DFT results

Compound, Symmetry, System, Method, Remark, Result
clean Si(001)-2×1 at an in-plane strain of +3.0%, -, "reaction Al (second layer) + Si (top layer) → Al (top layer) + Si (second layer) (direct exchange between the top two layers; the two bonded atoms swap places directly, with no adatom or vacancy to help), A = 2.51 nm² per surface cell", transition-state theory on RPBE//r2SCAN+rVV10, not checked against measurements; a bare dimer is flat rather than buckled in some state; its electronic state is in doubt; on this stretched face a flat dimer may be lower, "log10 k_int (k_int in s⁻¹, from an intermediate) at 400 °C 1.9; log10 k_int (k_int in s⁻¹, from an intermediate) at 600 °C 4.6; log10 k_int (k_int in s⁻¹, from an intermediate) at 800 °C 6.3; log10 k_int (k_int in s⁻¹, from an intermediate) at 1000 °C 7.4"
polar orthorhombic (Pca21) ZrO2 with Y on 6.25% of the cation sites and Ta on 6.25% of the cation sites, -, "(001) film at 0% biaxial strain, one quasi-random Zr28Y2Ta2O64 cell", r2SCAN+rVV10, -, mean Born charge of yttrium 4.03 e; mean Born charge of zirconium 5.38 e; mean Born charge of tantalum 6.28 e; mean Born charge of oxygen -2.68 e
gas-phase reaction Si(NH2)(OMe)3 → Si(NH2)(OMe)2 + OMe, -, -, PBE0-D3(BJ), -, "interatomic distance from silicon to the oxygen atom of the leaving ligand in the reactant 1.634 Å; total Wiberg-Mayer bond order to the leaving ligand 0.75; relaxed force constant (1/compliance constant) of the scissile bond 474 N/m; Q_Bader(L), L = leaving ligand, reactant geometry -0.83 e; unrelaxed electronic dissociation energy 511 kJ mol⁻¹"
polar orthorhombic (Pca21) ZrO2 with Gd on 3.12% of the cation sites and F on 1.56% of the anion sites, -, "stress-free, one quasi-random Zr31GdO63F cell", LDA, not checked against measurements, "Hill-averaged bulk modulus 222 GPa; isotropic aggregate shear modulus, (GV + GR)/2 107 GPa"
gas-phase dissociation AlMe2(SMe)⁻ → AlMe2⁻ + SMe, -, -, ωB97M-V//ωB97X-D3(BJ), not checked against measurements, dissociation energy (T = 0 K) 3.11 eV
the gas-phase reaction In(acac)3 → In(acac)2 + acac, -, acac: acetylacetonato, PBE0-D3(BJ), not checked against measurements, BDE at 298 K 357.3 kJ mol⁻¹; ΔS of reaction at T = 298 K and p = 1 bar 230 J/(mol K)
BHCl on Rh(111), -, -, RPBE//rev-vdW-DF2, the same calculation in rev-vdW-DF2 missed its lab check, "formation energy referenced to gas-phase BH₃, HCl and H₂ -1.67 eV"
"Si(100)-(2×1), with one Cl on each dimer atom", -, "etch step (*Ge)SiCl3 → *GeCl + SiCl2(g) (SiCl2 leaving; once the site has reacted with 2 Cl2; Ge in place of two of the site's Si neighbours), 1.18 nm² cell", r2SCAN+rVV10, includes the strain of a crowded layer, product-state length of the new Ge-Cl bond 2.32 Å
amorphous In-Ga-Zn oxide (In:Ga:Zn = 1:1:4), -, "O atom (bonded to 1 In, 1 Ga and 1 Zn; 3.21 Å from the defect) at an O vacancy holding one H (charge -1; as H on metal; the missing O was bonded to 2 Ga and 1 Zn; nearest metals Ga at 1.8 Å, Zn at 1.9 Å, Ga at 2.7 Å, Ga at 3.1 Å and Ga at 3.4 Å)", LAK on r2SCAN geometries, "such values missed their lab check; a learned potential made the glass; it may ionize in a larger cell; metals trap two of the electrons, and in HSE06 such forms are almost never as stable as charge +1", ¹⁷O quadrupole coupling C_Q (eQV_zz/h) 4.99 MHz
non-crystalline HfO₂ with 6.7 surface OH groups per square nanometer, -, "MoO2Cl2 adsorbed, 1.19 nm² slab cell, gas phase at 10 Pa", transition-state theory on rev-vdW-DF2//r2SCAN+rVV10, not checked against measurements; one patch of a glass that a learned potential made, "log10 θeq of the intact molecule at 250 °C, neglecting reactions -0.7"
the gas-phase reaction MoH2Cp2 + SiH3OSiOSiH3 → MoH(SiH(OSiH3)2)Cp2, -, "second reactant: a molecular model of a twofold Si, which is a silylene; surface modeled: silica", transition-state theory with Eckart tunneling on ωB97M-V//ωB97X-D3(BJ), not checked against measurements, log10 of the per-collision reaction probability at 100 °C in the high-pressure limit -7.9; log10 of the per-collision reaction probability at 200 °C in the high-pressure limit -7.6; log10 of the per-collision reaction probability at 300 °C in the high-pressure limit -7.4; log10 of the per-collision reaction probability at 400 °C in the high-pressure limit -7.2
HfZrO₄, P1̄, "yttrium atom occupying a zirconium lattice site, ordered alloy, chemical potentials referenced to the elemental phases", rev-vdW-DF2 with HSE06 band edges, not checked against measurements, formation energy with the Fermi level at midgap 0.67 eV; equilibrium charge state for a mid-gap Fermi level -1 e
otherwise clean Si(001)-(2×1) with all first-layer atoms being Ge, -, "reaction BH* → B* + H* (decomposition of an adsorbed fragment; the group's H moves to a surface Ge atom that is three or more bonds from its site) bridging neighbouring atoms of two dimers in one row (Ge and Ge), A = 2.36 nm² per surface cell", transition-state theory on r2SCAN+rVV10, "this method missed its lab check on barriers; a lower path may exist; a spin crossing wasn't calculated; a state with two lone dangling bonds may have a lower, spin-polarized form; the reference surface relaxed to a lower form; the surface rearranged as it relaxed", "decadic logarithm of the kinetic constant for passing over the barrier, k in s⁻¹, at 400 °C -5.1; decadic logarithm of the kinetic constant for passing over the barrier, k in s⁻¹, at 600 °C -0.8; decadic logarithm of the kinetic constant for passing over the barrier, k in s⁻¹, at 800 °C 1.9; decadic logarithm of the kinetic constant for passing over the barrier, k in s⁻¹, at 1000 °C 3.8"
the gas-phase addition MoOF4 + SiH4 → MoH(SiH3O)F4, -, -, transition-state theory with Eckart tunneling on PW6B95-D3(BJ)//ωB97X-D3(BJ), not checked against measurements; may be far slower at low pressure, log10 of the high-pressure-limit rate constant (cm³ molecule⁻¹ s⁻¹) at 100 °C -31.6; log10 of the high-pressure-limit rate constant (cm³ molecule⁻¹ s⁻¹) at 200 °C -27.6; log10 of the high-pressure-limit rate constant (cm³ molecule⁻¹ s⁻¹) at 300 °C -24.9; log10 of the high-pressure-limit rate constant (cm³ molecule⁻¹ s⁻¹) at 400 °C -23.1
4H-SiC, P63mc, "Te on C's site, on the 2a site with 4 Si neighbours at a mean 1.89 Å", r2SCAN, this charge state isn't settled, distance between Te and its nearest neighbor Si in the +2 charge state 2.34 Å; magnitude of the Te displacement from its lattice site for defect charge +2 0.09 Å; distance between Te and its nearest neighbor Si in the 0 charge state 2.34 Å; magnitude of the Te displacement from its lattice site for defect charge 0 0.05 Å
Rh atom inserted into amorphous SiO₂, -, "net charge +3, mean of per-cell minimum-energy sites", r2SCAN, a learned potential made the glass, Bader charge of Rh 1.41 e; M_tot 1 μB
3-layer stack of GaS in AbbA BccB AbbA stacking, -, "stacking listed bottom to top, anions in uppercase", HSE06 on r2SCAN+rVV10 geometries, not checked against measurements, "⟨φ⟩_2 − ⟨φ⟩_1 (layer averages of the electrostatic potential at the atoms, numbered from the lowest layer) -0.2 mV; ⟨φ⟩_3 − ⟨φ⟩_2 (layer averages of the electrostatic potential at the atoms, numbered from the lowest layer) 0.2 mV"
wurtzite Al₀.₆₇Sc₀.₃₃N containing 8.33 at.% gallium relative to total cations, -, "(0001) thin film under -1% biaxial strain, one quasirandom Al₂₈Sc₁₆Ga₄N₄₈ supercell", r2SCAN+rVV10, -, "theoretical density 3.648 g/cm³; ω_eff,⊥ of the polar phonons (⊥ c) 613 cm-1; effective polar phonon frequency along the c axis 509 cm-1"
cyclo[C(CH2CH3)CH2CH2CHCHCH] adsorbed on Mo(110), -, -, rev-vdW-DF2, this method missed its lab check on binding energies, "harmonic-oscillator adsorption free energy at 10 Pa, 200 °C -1.35 eV; harmonic-oscillator adsorption free energy at 10 Pa, 300 °C -1.04 eV; harmonic-oscillator adsorption free energy at 10 Pa, 400 °C -0.74 eV"
gas-phase reaction SiCl(CH3)3 + cyclo[NHSiH2NHSiH2] → Si(CH3)3(NHSiH2NHSiH2Cl), -, second reactant: a molecular model of a silazane ring of two Si; surface modeled: silicon nitride, r2SCAN-D4//ωB97X-D3(BJ), not checked against measurements; a structure keeps a stray imaginary mode, "enthalpy of activation at 298 K (singlet pathway, from separated reactants) 87.4 kJ mol⁻¹"
theta-TaN, -, "defect pair of a tantalum monovacancy and a germanium atom occupying a tantalum lattice site, minimum-energy geometry along the jump path", RPBE, not checked against measurements, solute local moment 0.0 μB; defect-induced magnetic moment change ΔM 0.0 μB
"initially adsorbate-free β-Ga₂O₃(010) surface in a rearranged configuration, at an adsorbed HBr loading of 10.2/nm²", -, surface area of 1.37 nm² per cell, r2SCAN+rVV10, "a rebuilt layer, which a real surface needn't reach", "q_Br from Bader charge analysis, averaged over added Br with 1 Ga in the first coordination shell -0.52 e; average Br–Ga distance for added Br with 1 bonded Ga neighbours 2.340 Å"
SiBr2Cl2 adsorbed on Mo/Si-terminated tetragonal MoSi2(110), -, -, RPBE//rev-vdW-DF2, the same calculation in rev-vdW-DF2 missed its lab check, "E_ads (negative if bound) -0.76 eV; formation energy referenced to gas-phase HCl, SiH₄, HBr and H₂ -3.44 eV"
the gas-phase dissociation CoH(CO)3⁺ → CoH(CO)2 + CO⁺, -, -, ωB97M-V//ωB97X-D3(BJ), "not checked against measurements; unsure, as CCSD(T) disagrees; the double hybrid and the other functionals disagree", dissociation energy (T = 0 K) 8.14 eV
ZrPtGa, P6̄2m, r²SCAN geometry, LAK + Boltzmann transport with a constant relaxation time, "the same calculation in r2SCAN missed its lab check on Hall coefficients for a constant mean free path; so anisotropic that a polycrystal's value can lie far from the mean; numerically unsure, as it hardly conducts in one direction", "ordinary low-field Hall coefficient RH for B ∥ a at 295 K (negative for electrons) 2.92 ×10⁻¹⁰ m³/C; ordinary Hall coefficient R0 in the low-field limit (T = 295 K, H ∥ c, negative for electrons) -30.9 ×10⁻¹⁰ m³/C; ordinary Hall coefficient R0 in the weak-field limit at 295 K, averaged over directions (negative for electron-like carriers) -8.36 ×10⁻¹⁰ m³/C"
"(Be, Hf)-codoped AlN in the rocksalt structure (16.7% and 16.7% of cation sites, respectively)", -, "σ = 0, single SQS configuration, Al₃₂Be₈Hf₈N₄₈", r2SCAN+rVV10, -, effective number of nearest neighbors of Al 5.8; mean bond length of aluminum atoms 2.035 Å; effective number of nearest neighbors of Hf 5.8; mean bond length of hafnium atoms 2.140 Å; effective number of nearest neighbors of Be 3.1; mean bond length of beryllium atoms 1.758 Å
a-InGaZnO₄, -, "In atom (bonded to 6 O; 2.94 Å from the defect) at an O vacancy holding two H (charge 0; as two H on metals; the missing O was bonded to 3 In and 1 Zn; nearest metals Zn at 1.9 Å, In at 2.2 Å, In at 2.2 Å, In at 2.3 Å and Zn at 3.0 Å)", r2SCAN, not checked against measurements; a learned potential made the glass; with the core hole its sign may differ, initial-state ΔBE(In 1s) vs. the In mean in the defect-free film 0.01 eV; change in the atom's initial-state In 1s binding energy on introducing the defect 0.05 eV
gas-phase reaction TeH(OEt) → TeH2 + MeCHO, -, -, PBE0-D3(BJ), not checked against measurements, "molar enthalpy of reaction, Δ_rH_m, at 298 K 4.8 kJ mol⁻¹; ΔS of reaction at T = 298 K and p = 1 bar 151 J/(mol K)"
Si₂N₂O (amorphous), -, "one Ar atom, bottleneck of one simulation box, ring composition Si6N2O4, nearest atom of the unperturbed glass 1.97 Å from the center, minimum guest–host separation r(Ar···N) = 2.38 Å", r2SCAN on r2SCAN+rVV10 geometries, not checked against measurements; a learned potential made the glass, "overall permeation barrier along the optimal minimum-energy path (MEP) through the glass, referenced to the isolated gas species 4.05 eV; activation energy for diffusion, from the most stable site to the top of the easiest path through the glass 4.10 eV"
ZrO₂ (Pca2₁) doped with Si at 6.25% of the cation sublattice, -, "Zr₃₀Si₂O₆₄ SQS (one configuration), (111) film strained biaxially by -2%, collective polarization reversal, anions crossing the cation planes, Pbcm-mediated", r2SCAN+rVV10, the polar phase is strongly distorted, mean anion displacement relative to the cations 0.847 Å; effective charge of an anion over its travel -2.02 e
clean W(110) surface, -, "reaction Hf(NEtMe)4 → C12H31HfN4* + H* (by C-H scission; Hf(NEtMe)4 = tetrakis(ethylmethylamido)hafnium) at a full inhibitor layer of butanal (bound by butanal → C4H7O* + ½ H2; 4.0 per nm²), less one molecule per cell,, A = 1.48 nm² per cell", r2SCAN+rVV10, "not checked against measurements; a product has no bond to the surface, and might desorb", energy of the adsorbed products relative to the separated reactants -0.79 eV
CHCCHCC on Ru(0001), -, -, r2SCAN+rVV10//rev-vdW-DF2, the same calculation in rev-vdW-DF2 missed its lab check, formation energy with CH₄(g) and H₂(g) as reference states 5.71 eV